{"formula": "Mg3ZrCu4", "sg": "R-3m", "xc": "DFT (PBEsol)", "lowest Γ-point phonon frequency excluding acoustic modes (imaginary reported as negative) [cm⁻¹]": 86.46}
{"formula": "SrPdF6", "sg": "R-3m", "xc": "DFT (PBEsol)", "lowest Γ-point phonon frequency excluding acoustic modes (imaginary reported as negative) [cm⁻¹]": -53.51}
{"formula": "LaFe2Si", "sg": "R-3m", "xc": "DFT (PBEsol)", "lowest Γ-point phonon frequency excluding acoustic modes (imaginary reported as negative) [cm⁻¹]": 81.82}
{"formula": "MgCdZn3Te5", "sg": "Imm2", "xc": "DFT (PBEsol)", "lowest Γ-point phonon frequency excluding acoustic modes (imaginary reported as negative) [cm⁻¹]": 30.16}
{"formula": "Pt2Pd8Sn", "sg": "C2/m", "xc": "MACE-MPA-0 (machine-learned potential)", "lowest Γ-point phonon frequency excluding acoustic modes (imaginary reported as negative) [cm⁻¹]": 78.75}
{"formula": "Pt6Ni5Al", "sg": "C2/m", "xc": "PET-OMat-S (machine-learned potential)", "lowest Γ-point phonon frequency excluding acoustic modes (imaginary reported as negative) [cm⁻¹]": 61.01}
{"formula": "IrAl6Si2", "sg": "P-62m", "xc": "DFT (PBEsol)", "lowest Γ-point phonon frequency excluding acoustic modes (imaginary reported as negative) [cm⁻¹]": 113.6}
{"formula": "Mn3Co2", "sg": "C2/c", "xc": "MEAM (force field)", "lowest Γ-point phonon frequency excluding acoustic modes (imaginary reported as negative) [cm⁻¹]": 111.5}
{"formula": "In2AlNP2", "sg": "Imm2", "xc": "DFT (PBEsol)", "lowest Γ-point phonon frequency excluding acoustic modes (imaginary reported as negative) [cm⁻¹]": 57.03}
{"formula": "TiV", "sg": "P4/nmm", "xc": "DFT (PBEsol)", "lowest Γ-point phonon frequency excluding acoustic modes (imaginary reported as negative) [cm⁻¹]": 135.0}
{"formula": "MnCo4Pd", "sg": "P2/m", "xc": "DFT (PBEsol)", "lowest Γ-point phonon frequency excluding acoustic modes (imaginary reported as negative) [cm⁻¹]": 94.42}
{"formula": "V2CrB6", "sg": "P6/mmm", "xc": "DFT (PBEsol)", "lowest Γ-point phonon frequency excluding acoustic modes (imaginary reported as negative) [cm⁻¹]": 240.8}
{"formula": "Ta2Pd", "sg": "Fmmm", "xc": "MACE-MPA-0 (machine-learned potential)", "lowest Γ-point phonon frequency excluding acoustic modes (imaginary reported as negative) [cm⁻¹]": 70.97}
{"formula": "Sc4Ir2Si", "sg": "R-3m", "xc": "MACE-MPA-0 (machine-learned potential)", "lowest Γ-point phonon frequency excluding acoustic modes (imaginary reported as negative) [cm⁻¹]": 67.75}
{"formula": "Ta2Nb2CrN5", "sg": "I4mm", "xc": "MACE-MPA-0 (machine-learned potential)", "remark": "not the ground state", "lowest Γ-point phonon frequency excluding acoustic modes (imaginary reported as negative) [cm⁻¹]": 54.24}
{"formula": "WRh3Al2", "sg": "P4/mmm", "xc": "DFT (PBEsol)", "lowest Γ-point phonon frequency excluding acoustic modes (imaginary reported as negative) [cm⁻¹]": 107.0}
{"formula": "Ti2TaIr", "sg": "P4/mmm", "xc": "DFT (PBEsol)", "lowest Γ-point phonon frequency excluding acoustic modes (imaginary reported as negative) [cm⁻¹]": 116.6}
{"formula": "Nb4Pt", "sg": "C2/m", "xc": "SevenNet-0 (machine-learned potential)", "lowest Γ-point phonon frequency excluding acoustic modes (imaginary reported as negative) [cm⁻¹]": 66.04}
{"formula": "Mo3Co3Al2", "sg": "R32", "xc": "DFT (PBEsol)", "lowest Γ-point phonon frequency excluding acoustic modes (imaginary reported as negative) [cm⁻¹]": 76.94}
{"formula": "NbPd3Zn2", "sg": "P4/mmm", "xc": "DFT (PBEsol)", "lowest Γ-point phonon frequency excluding acoustic modes (imaginary reported as negative) [cm⁻¹]": 87.38}
{"formula": "Cs4Cl3Br", "sg": "I4/mmm", "xc": "MACE-MPA-0 (machine-learned potential)", "lowest Γ-point phonon frequency excluding acoustic modes (imaginary reported as negative) [cm⁻¹]": 31.02}
{"formula": "Ti4Nb4Rh", "sg": "I4/mmm", "xc": "DFT (PBEsol)", "lowest Γ-point phonon frequency excluding acoustic modes (imaginary reported as negative) [cm⁻¹]": 80.15}
{"formula": "CaPt4Ge2", "sg": "P42/mnm", "xc": "DFT (PBEsol)", "lowest Γ-point phonon frequency excluding acoustic modes (imaginary reported as negative) [cm⁻¹]": 54.58}
{"formula": "LaPdCuSn2", "sg": "P4/nmm", "xc": "MACE-MPA-0 (machine-learned potential)", "lowest Γ-point phonon frequency excluding acoustic modes (imaginary reported as negative) [cm⁻¹]": -30.01}
{"formula": "CaTiIr2Ge", "sg": "I-4m2", "xc": "PET-OMAD-S (machine-learned potential)", "lowest Γ-point phonon frequency excluding acoustic modes (imaginary reported as negative) [cm⁻¹]": 110.2}
{"formula": "KCaBrI2", "sg": "P21/m", "xc": "PET-MAD-S 1.6 (machine-learned potential)", "lowest Γ-point phonon frequency excluding acoustic modes (imaginary reported as negative) [cm⁻¹]": 29.52}
{"formula": "YHf2Zr3N6", "sg": "C2/m", "xc": "SevenNet-l3i5 (machine-learned potential)", "lowest Γ-point phonon frequency excluding acoustic modes (imaginary reported as negative) [cm⁻¹]": 102.6}
{"formula": "Pd6AuZn2", "sg": "Fmmm", "xc": "MACE-MPA-0 (machine-learned potential)", "lowest Γ-point phonon frequency excluding acoustic modes (imaginary reported as negative) [cm⁻¹]": 70.74}
{"formula": "RbCaCO3F", "sg": "P-6m2", "xc": "SevenNet-0 (machine-learned potential)", "lowest Γ-point phonon frequency excluding acoustic modes (imaginary reported as negative) [cm⁻¹]": -74.54}
{"formula": "SrZnGa2", "sg": "Cmcm", "xc": "PET-OMAD-S (machine-learned potential)", "lowest Γ-point phonon frequency excluding acoustic modes (imaginary reported as negative) [cm⁻¹]": 71.30}
{"formula": "Ba2Ir2BGe2", "sg": "C2/m", "xc": "PET-OMAD-S (machine-learned potential)", "lowest Γ-point phonon frequency excluding acoustic modes (imaginary reported as negative) [cm⁻¹]": 66.74}
{"formula": "Na6AsBi", "sg": "P-6m2", "xc": "PET-MAD-S 1.6 (machine-learned potential)", "lowest Γ-point phonon frequency excluding acoustic modes (imaginary reported as negative) [cm⁻¹]": 42.40}